Calculated properties

* BaSn2O3 in Imma, (001) surface, 15.4 Å film: WC (remark: doubtful: it includes the strain energy of another functional's geometry) surface formation energy 0.34 J m-2
* WCrB2(110) slab in #109, slab thickness = 5.3 Å: PBEsol surface formation energy 3.18 J m-2
* Mg2Pd4AuBi(11-20) slab in #166, slab thickness = 4.5 Å: r²SCAN+SOC (remark: doubtful: it includes the strain energy of another functional's geometry) surface formation energy 0.94 J m-2
* Ca3Mg4(0001) slab in #176, slab thickness = 5.4 Å: HSE06 (remark: doubtful: it includes the strain energy of another functional's geometry) surface formation energy 0.54 J m-2